First-principles data

formula  space group  system  method  remark  result
Hf₄TiN₅  R-3m  interstitial P atom  r²SCAN  with one N atom pushed out of its site  binding energy (BE) of one additional P atom -5.68 eV; volume change on inserting one P atom 22.2 Å^3
FeGa3  P42/mnm  interstitial P  r²SCAN  -  binding energy (BE) of one additional P atom -1.24 eV; volume change on inserting one P atom 17.3 Å^3; change in total magnetization of the cell upon insertion of one P atom 1 Bohr magnetons
L13 Pt₃Cu  -  interstitial P atom  r²SCAN  -  binding energy (BE) of one additional P atom -0.99 eV; volume change on inserting one P atom 20.2 Å^3; change in total magnetization of the cell upon insertion of one P atom 0.00 Bohr magnetons
AgCu₂SbTe₄  I-42m  interstitial P atom  r²SCAN+rVV10  with the framework broken  binding energy (BE) of one additional P atom -1.42 eV
MnCo₂  P-3m1  interstitial P atom  r²SCAN  -  binding energy (BE) of one additional P atom -1.20 eV; volume change on inserting one P atom 18.1 Å^3; change in total magnetization of the cell upon insertion of one P atom 0.27 Bohr magnetons
PdGe₆₄  R-3m  interstitial P atom  r²SCAN  with the framework broken  binding energy (BE) of one additional P atom -2.54 eV
BaNi₁₂B₆  R-3m  interstitial P atom  r²SCAN  with one B atom pushed out of its site, with the framework broken  binding energy (BE) of one additional P atom -0.11 eV